Simulation summary

[transition-state theory on PBE0-D3(BJ) on r2SCAN+rVV10 geometries] amorphous GeSe2, one NH3 molecule (remark: not checked against measurements; a learned potential made the glass; uncertain by an order of magnitude or more; a real film may be far more permeable; in some cells a lower path may be missing, or the top is approximate, as no saddle converged, or one of the path's saddles is unconfirmed, so the barrier may be too low): log10 of the permeability in mol/(m s Pa) (dilute gas, 200 °C, median over 5 cells) = -18.0, log10 of the permeability in mol/(m s Pa) (dilute gas, 400 °C, median over 5 cells) = -17.2
[DFT-r2SCAN] c-elemental silicon, S–Te defect pair (S_Si–Te_Si), total magnetic moment 0 μB for q = +2 and 1 μB for q = +1 (remark: depends on the cell's size): mass-weighted displacement ΔQ between the charge states (+2/+1) = 0.49 amu^½ Å, largest displacement of an atom between the charge states (+2/+1) = 0.03 Å
[HSE06 on r2SCAN geometries] a-In-Ga-O (cation ratio In:Ga = 3:1), O atom (bonded to 3 In; 3.89 Å from the defect) at interstitial H (charge -1; as H on metal; nearest metals In at 1.8 Å, In at 1.9 Å, In at 2.9 Å, In at 3.2 Å and In at 3.3 Å) (remark: such values missed their lab check; a learned potential made the glass; usually not the lowest form at this charge): quadrupole coupling C_Q of ¹⁷O = 5.19 MHz
[ωB97X-D3(BJ)] exchange reaction HfH2F2(g) + SiH4(g) → HfH3F(g) + SiH3F(g): Hf-H distance (new bond in the first product) = 1.85 Å, Hf-H Mayer bond order (new bond in the first product) = 0.96, Hirshfeld charge on the Hf in the first product = 0.81 e, Si-F distance (new bond in the second product) = 1.61 Å, Si-F Mayer bond order (new bond in the second product) = 1.06, Hirshfeld charge on the Si in the second product = 0.43 e
[HSE06 ΔSCF on r2SCAN geometries] α-aluminum(III) oxide, Ca–N defect pair (Ca_Al–N_O), charge 0, atom: N with 1 O at 1.60 Å, 3 Al at 1.87 to 1.93 Å and 1 Ca at 2.21 Å, part of the defect (remark: such values missed their lab check): core-level N 1s binding-energy shift (relative to N on O's site at charge -1) = 4.33 eV
[DFT-r2SCAN] a-InGaZnO (In:Ga:Zn = 1:3:6), O atom (bonded to 1 Ga and 3 Zn; 3.64 Å from the defect) at interstitial H (charge +1; as a hydroxyl; nearest metals Zn at 2.4 Å, Zn at 2.4 Å, Zn at 2.5 Å, Ga at 2.6 Å and Zn at 2.6 Å) (remark: such values missed their lab check; a learned potential made the glass): quadrupole coupling C_Q of ¹⁷O = -2.59 MHz, field-gradient asymmetry η = 0.73
[HSE06-D3//r2SCAN+rVV10] HBr on GaN(0001) whose topmost Ga atoms carry H at 75% occupancy, associative (non-dissociative) adsorption at 0.95 nm⁻² (remark: not checked against measurements; the slab has an unscreened polarization field; at best metastable, as a reacted form is lower in r2SCAN+rVV10): adsorption energy (negative if bound) = -0.21 eV
[HSE06 ΔSCF on r2SCAN geometries] a-Ga-Zn-O (cation ratio Ga:Zn = 1:1), Ga atom (neighbours O at 1.81, 1.87 and 1.87 Å; H at 1.59 Å; nearest metal Zn at 2.93 Å; 1.59 Å from the defect) at an O vacancy holding one H (charge -1; as H on metal; the missing O was bonded to 2 Ga and 1 Zn; nearest metals Ga at 1.8 Å, Ga at 1.8 Å, Zn at 2.4 Å, Zn at 3.0 Å and Zn at 3.3 Å) (remark: not checked against measurements; a learned potential made the glass; metals trap two of the electrons; without the cell's charged background, about 0.2 eV higher per unit of positive charge): core-level Ga 2p binding-energy shift (relative to its element's mean in the defect-free film) = -0.64 eV
[DFT-PBEsol] polar orthorhombic (Pca21) Hf0.5Zr0.5O2 with Y on 6.25% of the cation sites and H on 3.12% of the anion sites, stress-free, one quasi-random Hf15Zr15Y2O62H2 cell, uniform polarization reversal with oxygen crossing the cation planes, through Pbcm (remark: not checked against measurements): switching barrier = 145.0 meV per formula unit, energy of the reversed state relative to the start, with the dopants left in place = 1.0 meV per formula unit, spontaneous polarization (half the charge switched along c) = 65.9 μC/cm²
[r2SCAN+rVV10//rev-vdW-DF2] dissociation of adsorbed CH3OH into CH2OH* and H* on Ru(0001) bearing 1.3 hexafluoroacetylacetonate per nm², 1.59 nm² cell, hfac: hexafluoroacetylacetonate (remark: the same calculation in rev-vdW-DF2 missed its lab check on clean surfaces' barriers): activation barrier from the adsorbed reactant = 0.76 eV, reverse activation barrier from the separately adsorbed products = 1.01 eV
[r2SCAN+rVV10] hydroxyl-covered (111) facet of bixbyite-structured Y2O3 carrying 3.1 bridged OH groups per square nanometer, after taking up 2.1 HCl per square nanometer, 1.94 nm² supercell (remark: a rebuilt layer, which a real surface needn't reach): mean Bader charge before the modification (surface Y bonded to 1 Cl of the added atoms) = 2.22 e, mean Bader charge after the modification (surface Y bonded to 1 Cl of the added atoms) = 2.23 e, mean length of the intact back bonds to O before the modification (surface Y bonded to 1 Cl of the added atoms) = 2.329 Å, mean length of the intact back bonds to O after the modification (surface Y bonded to 1 Cl of the added atoms) = 2.329 Å
[RPBE on r2SCAN geometries] hexagonal vanadium(III) nitride (VN) (space group P-6m2), Mn replacing vanadium (Mn_V), chemical-potential range limited by precipitation of the pure elements or by vacancies forming spontaneously, without other compounds as competing phases (remark: not checked against measurements): solution energy (V-rich, Mn from bulk Mn) = 1.97 eV, solution energy (N-rich, Mn from bulk Mn) = 0.02 eV
[LC-ωPBE-D3(BJ)/SMD//B3LYP-D4] aqueous cleavage of the Si-O bond of Si(CH2CH2CF3)(OH)2-OSiH3 (a cluster model of a low-k film or a silane's monolayer) by H3PO4, 3 additional explicit water molecules, 1 M etchant, associative mechanism (remark: this method missed its lab check; a lower path may exist): Gibbs energy barrier at 25 °C (largest rise from the reactants or any minimum reached first) = 76.3 kJ/mol, log10 of the Eyring rate per bond in s⁻¹ (25 °C, 1 mol/L of etchant) = -0.6
[r2SCAN ΔSCF] a-InGaZnO (In:Ga:Zn = 2:1:2), Zn atom (with a share of the trapped electrons; neighbours O at 1.91 and 1.97 Å; nearest metal Ga at 2.49 Å; 1.5 Å from the defect) at an O vacancy (charge 0; the missing O was bonded to 2 In, 1 Ga and 1 Zn; nearest metals Zn at 1.5 Å, Ga at 1.6 Å, In at 2.7 Å, In at 2.7 Å and Zn at 3.2 Å) (remark: not checked against measurements; a learned potential made the glass): core-level Zn 2p binding-energy shift (relative to its element's mean in the defect-free film) = 0.21 eV
[ωB97M-V/SMD//B3LYP-D4 with 12 explicit outer waters] the aqueous equilibrium [Ge(OH)4] + C6H6O3 ⇌ [Ge(C6H5O3)(OH)3(H2O)], ligand, in any protonation state: maltolate (remark: not checked against measurements, and ωB97M-V/SMD's mean absolute error on binding constants is 2.5 log units): log10 of the equilibrium constant at 25 °C = 6.2, standard Gibbs energy of reaction at 25 °C = -35.6 kJ/mol
[DFT-HSE06] P_In near the Al2O3/In-terminated InP(001) interface, 0.9 Å into the InP from interface 1, the upper cation-terminated (001) face of InP against Al2O3, at a site bonded to 2 O + 2 P, Fermi level at the VBM of InP, against black P and tetragonal In (remark: one site in one model; includes a wider rearrangement of the stack; not converged with the cell's size; a hybrid's energy for a metal is a doubtful reference; not checked against measurements): formation energy (charge -1) = 2.25 eV
[DFT-HSE06] triclinic ordered GeSe0.75S0.25 (space group P-1), Be replacing Ge (Be_Ge), at the 2i position of the ordered alloy, a site surrounded by 1 S and 2 Se atoms at 2.53 Å on average: distance from the Be atom to its nearest neighbour, S (charge 0) = 2.02 Å, displacement of the Be atom from the lattice site (charge 0) = 0.99 Å
[DFT-r2SCAN] amorphous-phase Ga2O3, Ga atom (bonded to 4 O at 1.82 to 1.90 Å) (the higher in coupling of 2 such), non-defective cell, melt-quench realization 8 (remark: such values missed their lab check; a learned potential made the glass): quadrupole coupling C_Q of ⁷¹Ga = 18.8 MHz, field-gradient asymmetry η = 0.58
[DD-PBE0 on HSE06 geometries] 4H-SiC (space group P63mc), S on C's site next to vanadium (V, which isn't a vacancy) on Si's site, 4H polytype, charge 0, spin 3/2, on the quasi-cubic site of C and the quasi-cubic site of Si, about Cs symmetry, nucleus: C with 3 Si at 1.81 to 1.83 Å and 1 V at 2.02 Å, 2.02 Å from the atom with the most spin: isotropic ¹³C hyperfine coupling a = -7.39 MHz, axial ¹³C hyperfine coupling b (A∥ = a + 2b) = -0.98 MHz, net spin on the atom (in its Voronoi cell) = 0.026 electrons
[RPBE ΔSCF on r2SCAN+rVV10 geometries] clean Al(111) surface, W atom (bonded to 6 F, and to Al of the surface) of intact adsorbed WF6, coverage 0.91 × 10¹⁴ cm⁻² (remark: its lab check passed, but had no case like this; partly dissociated, with a bond stretched by over 18%; its calibration, in a metal, may not carry over; at best metastable, as a reacted form is lower; about the mean of a spin-split line; less sure for a transition metal in a compound): core-level W 4f7/2 binding energy (from the Fermi level, calibrated to one measured line) = 33.23 eV
[DFT-r2SCAN] interstitial H in the Al2O3/Ge(001) interface region, 4.6 Å into the amorphous Al2O3 from interface 1, the upper (001) face of Ge against Al2O3, bonded to 1 O at charge +1, bonded to 2 Al at charge -1 (remark: one site in one model; shallow levels aren't counted; includes a wider rearrangement of the stack): stable charge across the gap of Ge = 1 e
[binary-encounter-Bethe (BEB) theory on G0W0 levels//ωB97X-D3(BJ)] gaseous InMe3(PH3), name: trimethyl(phosphine)indium (remark: not checked against measurements): electron energy at the peak of the ionization cross section = 68 eV
[DFT-HSE06] zinc blende gallium(III) antimonide, Ga vacancy (V_Ga), ground-state configuration in each charge state (remark: the spin is unsure; not checked against measurements): lowest principal value of the elastic dipole (positive if it expands the crystal) (charge -1, Fermi level at the valence band top) = -9.8 eV, middle principal value of the elastic dipole (positive if it expands the crystal) (charge -1, Fermi level at the valence band top) = -9.8 eV, highest principal value of the elastic dipole (positive if it expands the crystal) (charge -1, Fermi level at the valence band top) = -3.2 eV
[r2SCAN+rVV10] amorphous-phase HfO2, θ(F) = 6.7 nm⁻², etch step *HfF4 + HCl(g) → *HfF4-Cl + H (on 1 O), where Cl is shared with Hf (HCl splitting its H-Cl bond), one Hf at the site coordinated before the step to O at 1.96, 2.03 and 2.03 Å and F at 2.16, 2.18, 2.25 and 2.43 Å, 1.19 nm² simulation cell (remark: not checked against measurements; a barrierless path may exist; a higher saddle may lie on the way; one patch of a glass that a learned potential made; one site of one small amorphous model; other bonds change too; the product isn't quite the equation's; the saddle covers only a later part of the step; the saddle covers only part of the step; the saddle may be that of another motion; the surface is metastable, as it has a lower form): reverse barrier = 0.61 eV
[DFT-PBEsol] isolated In adatom at a close-packed step edge of Ir(100): energy at the step's foot relative to the terrace = -0.287 eV
[r2SCAN ΔSCF] m-zirconium(IV) oxide, Cl–vacancy defect pair (Cl_O–V_O), charge -1, on the O site with 3 Zr at 2.05 to 2.16 Å, atom: Zr with 5 O at 2.13 to 2.34 Å and 1 Cl at 2.43 Å, 2.1 Å from the defect (remark: such values missed their lab check, which had only other elements; less sure, as charge may have moved towards the hole): core-level Zr 3d binding-energy shift (relative to the perfect crystal) = -2.85 eV, final-state (screening) part of the Zr 3d shift (relative to the perfect crystal) = -1.32 eV
[HSE06 on r2SCAN geometries] a-InGaZnO (In:Ga:Zn = 3:2:1), Ga atom (bonded to 4 O; to 5 O without the defect; 3.68 Å from the defect) at an O vacancy (charge 0; the missing O was bonded to 1 In, 1 Ga and 1 Zn; nearest metals Zn at 1.6 Å, Ga at 1.6 Å, In at 2.2 Å, Ga at 3.2 Å and Ga at 3.7 Å) (remark: such values missed their lab check; a learned potential made the glass; the sign means little, as η is near 1): quadrupole coupling C_Q of ⁷¹Ga = 23.7 MHz
[PBEsol on HSE06 geometries] β-Si3N4 (space group P63/m), Pd on Si's site, charge -3, spin 1/2, about C1 symmetry, nucleus: N with 3 Si at 1.72 to 1.77 Å, 4.73 Å from the atom with the most spin: isotropic ¹⁴N hyperfine coupling a = 4.79 MHz, axial ¹⁴N hyperfine coupling b (A∥ = a + 2b) = 0.72 MHz, quadrupole coupling eQVzz/h of ¹⁴N = -2.18 MHz, net spin on the atom (in its Voronoi cell) = 0.015 electrons
[RPBE on r2SCAN geometries] cubic zirconium(IV) carbide (ZrC) (space group Fm-3m), Au in solid solution, chemical-potential range limited by precipitation of the pure elements or by vacancies forming spontaneously, without other compounds as competing phases (remark: the same calculation in r2SCAN missed its lab check): equilibrium activation energy of diffusion by C vacancies, from its most stable site (Zr-rich) = 3.11 eV, equilibrium activation energy of diffusion by C vacancies, from its most stable site (C-rich) = 3.99 eV
[optB88-vdW//rev-vdW-DF2] reaction NiH(tmeda)Cl* → Ni(tmeda)Cl* + H* on Al-terminated NiAl(100), tmeda: tetramethylethylenediamine (remark: the same calculation in rev-vdW-DF2 missed its lab check): activation barrier from the adsorbed reactant = 0.48 eV
[PW6B95-D3(BJ)//ωB97X-D3(BJ)] exchange reaction NbF5(g) + BBr3(g) → NbBrF4(g) + BBr2F(g) (remark: not checked against measurements): reaction enthalpy at 298 K = -43.6 kJ/mol
[LDA on r2SCAN+rVV10 geometries] free-standing (101)-oriented anatase TiO2 film (I41/amd, 6 cation layers thick), 2×1 cell, bare, 1 Ge_Ti per 39 Å² cell, dopants in the second cation layer (remark: the same calculation in r2SCAN+rVV10 missed its lab check): segregation energy from the film's middle (negative if favorable) = -0.029 eV per Ge